[HSE06] cubic BN [F-43m], Si_B–H_i pair, charge +1, spin 1/2, about C3v symmetry, nucleus: N with 3 B at 1.56 to 1.59 Å and 1 Si at 1.70 Å, 1.97 Å from the atom with the most spin, mean of 3 alike (remark: this charge is never the stable one): ¹⁴N principal hyperfine coupling constant (smallest in magnitude) = 11.2 MHz, ¹⁴N principal hyperfine coupling constant (middle by magnitude) = 11.4 MHz, largest-magnitude principal value of the ¹⁴N hyperfine tensor = 21.6 MHz, core contribution to A_iso(¹⁴N) = -2.83 MHz
[HSE06] gallium nitride (GaN), In_Ga–V_N pair, charge +2, spin 1/2, about Cs symmetry, nucleus: N with 3 Ga at 1.92 to 1.95 Å and 1 In at 2.11 Å, 2.11 Å from the atom with the most spin: ¹⁴N principal hyperfine coupling constant (smallest in magnitude) = 2.35 MHz, ¹⁴N principal hyperfine coupling constant (middle by magnitude) = 2.37 MHz, largest-magnitude principal value of the ¹⁴N hyperfine tensor = 10.4 MHz, core contribution to A_iso(¹⁴N) = -2.58 MHz
[HSE06] aluminum nitride (AlN), B_Al–Hf_Al pair, charge 0, spin 1/2, about C1 symmetry, nucleus: N with 4 Al at 1.89 to 1.92 Å, 3.54 Å from the atom with the most spin: ¹⁴N principal hyperfine coupling constant (smallest in magnitude) = 20.7 MHz, ¹⁴N principal hyperfine coupling constant (middle by magnitude) = 20.8 MHz, largest-magnitude principal value of the ¹⁴N hyperfine tensor = 24.4 MHz, core contribution to A_iso(¹⁴N) = -0.69 MHz